First-principles data

crystal, space group, functional, average nearest-neighbor distance at the 6-coordinate Pt site [Å]
Pt2Hg3Se2Te3, C2/m, r²SCAN, 2.693
Pt3ZrSSe7, Cm, r2SCAN+rVV10, 2.512